{"formula": "CoCrPPt4", "sg": "P4/mmm", "case": "keeping the CrPt4PdP lattice", "xc": "PBEsol", "magnetic moment per atom [μB/atom]": 0.6}
{"formula": "In3Mn2", "sg": "P4/m", "case": "keeping the Ti2In3 lattice", "xc": "PBEsol+SOC", "computed band gap Eg [eV]": 0.0}
{"formula": "Ag10Au2GaIn3", "sg": "Pmmm", "xc": "r2SCAN", "mean atomic volume [Å³/atom]": 18}
{"formula": "Np2Pd2In", "sg": "P4/mbm", "xc": "HSE06", "remark": "not the ground state", "mean atomic volume [Å³/atom]": 24}
{"formula": "BiS2Y2", "sg": "I4/mmm", "xc": "PBEsol", "remark": "without LO-TO splitting", "highest optical phonon frequency at Γ [cm⁻¹]": 341}
{"formula": "Au4Ag2Sn3", "sg": "C2/m", "xc": "PET-OMAD-S (machine-learned potential)", "mean atomic volume [Å³/atom]": 20}
{"formula": "MoNTi", "sg": "I41md", "case": "ε_[110] = +1%, uniaxial", "xc": "r2SCAN", "length of lattice vector a [Å]": 4.247, "lattice parameter c [Å]": 8.015, "density [g/cm3]": 7.252, "mean nearest-neighbour distance [Å]": 2.066, "distance from titanium to the closest atom in its first coordination shell [Å]": 2.057, "longest Ti bond length in the first coordination shell [Å]": 2.124}
{"formula": "PtAu5", "sg": "P-62m", "case": "-3% uniaxial strain along [1-100], other dimensions held", "xc": "SOGGA", "electronic DOS in a window of about ±0.2 eV centered on the Fermi energy [states/eV per atom]": 0.334}